Q: What does rev-vdW-DF2 give for the point defect C_N in cubic antiperovskite copper palladium nitride (1/8 substitution) (remark: doubtful: it includes the strain energy of another functional's geometry)?
A: The energy of substitution is 0.76 eV.

Task: estimate the WC result for the point defect Cr_Fe in PdFeCl4 [#82] (1/4 substitution) (remark: doubtful: it includes the strain energy of another functional's geometry).
Answer: energy of substitution 0.24 eV

Q: What does r2SCAN meta-GGA give for In2Al2NAs3 [#38]?
A: The cell volume per atom is 21.8 A^3/atom.

Q: What does HSEsol give for a freestanding sheet of PdSeICl [#2] (1L)?
A: The valence band maximum below the vacuum level is 6.49 eV.

Task: estimate the rev-vdW-DF2 result for O substituting for P (site 3 of 3) in Ga4Al3P7 [R3] (1 in 21) (remark: doubtful: it includes the strain energy of another functional's geometry).
Answer: energy of substitution -0.71 eV

Q: What does DFT (PBEsol) give for TaV5Rh2 [#115]?
A: The unit-cell edge length a is 4.771 Å and the cell parameter along the c axis is 4.842 Å.

Q: What does HSE06 hybrid DFT give for the Ge2Si(110) surface [#36] (d_slab = 11.8 Å, hydrogen termination)?
A: The theoretical Eg (direct) is 2.016 eV and the excess energy per unit surface area vs. the bulk and free H2 molecules is 0.253 J m⁻².

Q: What does HSE06 hybrid DFT give for the ReCr2O6(100) surface [#136] (4.5 Å thick film)?
A: The magnetization M is 0.78 μ_B/atom.